Simulation summary

Calculations on NaSn(C2O4)F·H2O [P-1] with r2SCAN+rVV10 yield a high-frequency edge of the phonon DOS of 3665 1/cm, a frequency of the uppermost LO branch as q → 0 of 3665 1/cm, a mean phonon frequency of 687 1/cm, an equivalent Debye temperature for the first phonon frequency moment of 1318 K, a width of the largest phonon bandgap of 1683 1/cm and an energy of zero-point lattice vibrations of 127.7 meV atom⁻¹.
With r²SCAN, we obtain for Dy2OS2 [Pnma] (at 600 K) a median phonon MFP for thermal transport of 20 nm, a κ-weighted median phonon speed of 2.2 km/s and a median lifetime of the phonons responsible for heat conduction of 8.2 ps.